Simulation summary

Task: estimate the optB88-vdW//rev-vdW-DF2 result for the reaction Sc(N(CH3)2)3(g) + 3 [Al(CH3)2Cl]2(g) + 3 H2(g) → Al3Sc(s) + 3 Al(CH3)Cl2(g) + 3 HCN(g) + 12 CH4(g) (remark: this method missed its lab check, putting depositions too far uphill).
Answer: electronic energy of reaction 1.88 eV, reaction free energy at 200 °C with each gas at 1 bar -5.20 eV, reaction free energy at 300 °C with each gas at 1 bar -6.63 eV and reaction free energy at 400 °C with each gas at 1 bar -8.02 eV